Computed values

TiMo₂ReS₈ (P3m1), (0001) plane strained biaxially by +3% by DFT-r2SCAN (remark: doubtful) => density of states within about 0.4 eV of the Fermi level 0.232 states/eV per atom, spin polarisation near the Fermi level 31.17 %